{"compound": "bare Ir(111)", "system": "surface Ir atom (bonded to 9 Ir, and to In of the adsorbate; level with the adsorbate-free surface's top heavy atom; one of 3 alike) beside reacted InMe3 (split into CH3In (on Ir) and 2 × CH3 (on Ir)), coverage 0.98 per nm²", "method": "r2SCAN ΔSCF on r2SCAN+rVV10 geometries", "remark": "its lab check passed, but had no case like this; other products may be lower", "Ir 4f7/2 XPS peak position on a Fermi-referenced binding-energy scale calibrated with one measured line [eV]": 60.30, "XPS chemical shift of Ir 4f7/2 from the substrate component [eV]": -0.50, "Ir 4f7/2 core-level shift excluding final-state screening, relative to the same line of the substrate [eV]": -0.56, "Ir 4f7/2 final-state shift vs. the substrate line [eV]": 0.06}